Calculated properties

At the DFT-HSE06 level, LaCoC2 (space group Amm2) (remark: doubtful: it includes the strain energy of another functional's geometry) shows a ΔH$_f$ of -0.2 eV atom⁻¹.
According to SevenNet-0 (machine-learned potential), cubic TiFeCoGa (space group F$\bar{4}$3m, #216) has a ΔH$_f$ of -0.5 eV atom⁻¹.
According to optB88-vdW, rhombohedral Y$_2$Ir$_3$Ga (space group R$\bar{3}$m, #166) (remark: doubtful: it includes the strain energy of another functional's geometry) has a ΔH$_f$ of -0.9 eV atom⁻¹.
At the BEEF-vdW level, monoclinic ICl (space group P2$_1$/c, #14) (remark: doubtful: it relaxed to a cell whose proportions differ from the given one's by over 8%) shows a ΔH$_f$ of -0.4 eV atom⁻¹. As measured, it has a formation enthalpy of -8.44 kcal/mol (α, 298 K).
According to DFT-PBEsol, tetragonal BaCaBiF (space group P4/nmm, #129) has a ΔH$_f$ of -2.0 eV atom⁻¹.
According to DFT-HSE06, orthorhombic Gd$_3$C (space group Immm, #71) has a ΔH$_f$ of -0.2 eV atom⁻¹.
At the BEEF-vdW level, trigonal SrGeSO$_6$ (space group P312, #149) shows a ΔH$_f$ of -1.7 eV atom⁻¹.
According to DFT-r2SCAN, monoclinic WTlOBr$_4$ (space group C2/m, #12) (remark: doubtful: it includes the strain energy of another functional's geometry) has a ΔH$_f$ of -1.1 eV atom⁻¹.